Simulation summary

* amorphous InGaZnO (atomic ratio In:Ga:Zn:O = 14.3:14.3:14.3:57.1), substitutional gold on the indium site: HSE (remark: this method missed its lab check; a learned potential made the glass) standard deviation over sites of the vertical level above valence band (charge +1 to 0) 0.41 eV, standard deviation over sites of the vertical level above valence band (charge -1 to 0) 0.36 eV, standard deviation over sites of the vertical level above valence band (charge -2 to -1) 0.09 eV